Simulation summary

Calculations on an O atom (neighbours Zn at 2.09 Å (which has 4 O), In at 2.28 Å (6 O), In at 2.30 Å (6 O), In at 2.40 Å (5 O), In at 2.46 Å (5 O); H at 2.10 Å; 2.1 Å from the defect) with the most spin in its sphere at interstitial H (charge 0; as H on metal; nearest metals Zn at 1.8 Å, In at 2.2 Å, In at 3.0 Å, Zn at 3.1 Å and Zn at 3.3 Å) in low-density non-crystalline InGaZnO₄ (mass density 5.53 g/cm³) with LAK on r²SCAN geometries (remark: a learned potential made the glass; the structure isn't a minimum in HSE06; this form is never the stable one in HSE06) yield an isotropic hyperfine interaction constant of the ¹⁷O nucleus of -87.0 MHz, a smallest-magnitude principal value of the ¹⁷O hyperfine tensor of -39.0 MHz, an intermediate-magnitude ¹⁷O A-tensor principal component of -40.0 MHz and a ¹⁷O hyperfine principal value (largest in magnitude) of -181 MHz.